DFT results

1. Au1 Sb1 Sn3 (space group #14): LDA electronic density of states near the Fermi level (within about 0.4 eV) 0.416 states/eV per atom
2. lithium metatitanate (space group #15), point defect Li_Ti×, supercell of 36 atoms: r2SCAN mean outward relaxation of the nearest neighbours around the defect 0.042 Å, largest atomic shift in the host crystal 0.133 Å
3. Li2RaGeTe3Se (space group Cm): HSE06 E_f -1.0 eV per atom
4. Ca1 Ni1 P2 Pd1, (100) film, ≈8 Å thick, Ca → Sr substitution at the outermost Ca sites: HSE06 electronic density of states near the Fermi level (within about 0.2 eV) 0.291 states/eV per atom
5. In3 La1 Mg1 Sr3 (space group #160): mBEEF (remark: doubtful: it includes the strain energy of another functional's geometry) E_f -0.4 eV per atom
6. Ca1 Si2 Zn2(100) slab (space group #139), film 6.3 angstroms in thickness: PBEsol electronic density of states near the Fermi level (within about 0.2 eV) 0.460 states/eV per atom
7. Ag2 I4 Te1(100) slab (space group #87), film 12.0 angstroms in thickness: PET-MAD-S 1.6 (machine-learned potential) γ_surf 0.2 J/m2
8. Ni4 Zn1, (110) film, roughly 12 Å in thickness, corresponding to a {210} face of the cubic parent: PBEsol lattice parameter a 3.510 Å, unit-cell parameter b 7.832 Å, average distance from each atom to its closest neighbor 2.411 Å, thickness between the outermost atoms 10.70 Å
9. Cr3 Ga2 Mn1 (space group #99), point defect Al_Ga (next to 6 Cr, 4 Ga and 4 Mn), 1 out of 8: r2SCAN+rVV10 electronic density of states near the Fermi level (within about 0.4 eV) 0.710 states/eV per atom
10. Al3 Ti2 Zn3 (space group #47), point defect V_Al× (site 2 of 3), pure-element reservoirs, 32-atom supercell: OFR2 (remark: doubtful: it includes the strain energy of another functional's geometry) formation energy 2.2 eV
11. Ba1 Ca1 Zn1 (space group #123), point defect Sr_Ba, with 12.5% strontium: HSE06 electronic density of states near the Fermi level (within about 0.4 eV) 0.749 states/eV per atom
12. Al3 Nb2(110) slab (space group #12), film 9.7 angstroms in thickness: v2-sregTM electronic density of states near the Fermi level (within about 0.2 eV) 0.590 states/eV per atom